alpha′-Ag3In [Pm-3m] by BLYP → average electron speed at the Fermi level 11.86 10⁵ m/s
NiCu [Pm-3m] by GGA-PBEsol → average electron speed at the Fermi level 2.101 10⁵ m/s, highest spin magnetic moment among all atomic sites 0.166 μ_B
NbMo2 [P-3m1] by revPBE (remark: doubtful) → average electron speed at the Fermi level 7.347 10⁵ m/s
Cu3Au-type PtCu3 by r2SCAN meta-GGA (remark: doubtful) → average electron speed at the Fermi level 5.616 10⁵ m/s
Heusler Co2FeGe [Fm-3m] by DFT-LDA → average electron speed at the Fermi level 2.097 10⁵ m/s, highest spin magnetic moment among all atomic sites 2.717 μ_B
PtTe2 [P-3m1] by GGA-PBEsol (remark: doubtful) → average electron speed at the Fermi level 5.410 10⁵ m/s
Se [Pbam] by DFT-LDA (remark: doubtful) → average electron speed at the Fermi level 10.94 10⁵ m/s
MoSiC2 [P3m1] by vdW-DF → average electron speed at the Fermi level 3.539 10⁵ m/s
InGaNSb [P3m1] by GGA-PBE (remark: doubtful) → average electron speed at the Fermi level 3.985 10⁵ m/s
α-Co [P63/mmc] by LDA (VWN) (remark: doubtful) → average electron speed at the Fermi level 3.411 10⁵ m/s
TaNbP2 [P-6m2] by GGA-PBE → average electron speed at the Fermi level 3.703 10⁵ m/s, G_VRH 120.4 GPa, Hill-averaged Young's modulus 299.2 GPa, stiffness matrix element C11 278.1 GPa, stiffness matrix element C12 113.1 GPa, stiffness matrix element C13 150.2 GPa
Pt3Cd [Pm-3m] by DFT-LDA (remark: doubtful) → average electron speed at the Fermi level 3.904 10⁵ m/s
TaSi [P63/mmc] by DFT-LDA (remark: doubtful) → average electron speed at the Fermi level 3.855 10⁵ m/s
rock-salt CdSe by GGA-PBEsol → average electron speed at the Fermi level 4.372 10⁵ m/s
NiCu2 [Immm] by GGA-PBEsol → average electron speed at the Fermi level 4.327 10⁵ m/s
Cu3Ni [Pm-3m] by r2SCAN+rVV10 (remark: doubtful) → average electron speed at the Fermi level 5.177 10⁵ m/s
BaMg2Tl [Fm-3m] by PBE+D3(BJ) → average electron speed at the Fermi level 8.323 10⁵ m/s
omega-phase Zr by DFT-LDA (remark: doubtful) → average electron speed at the Fermi level 2.973 10⁵ m/s
B2 IrAl [Pm-3m] by r2SCAN+rVV10 → average electron speed at the Fermi level 5.083 10⁵ m/s
GaSe [P63/mmc] by GGA-PBE (remark: doubtful) → average electron speed at the Fermi level 6.758 10⁵ m/s
NbVP2 [Imm2] by GGA-PBE → average electron speed at the Fermi level 2.460 10⁵ m/s
HfN [P63/mmc] by vdW-DF-C09 (remark: doubtful) → average electron speed at the Fermi level 5.114 10⁵ m/s
hcp Cd [P63/mmc] by GGA-PBEsol → average electron speed at the Fermi level 13.65 10⁵ m/s
RhAl3 [Pm-3m] by rSCAN (remark: doubtful) → average electron speed at the Fermi level 6.058 10⁵ m/s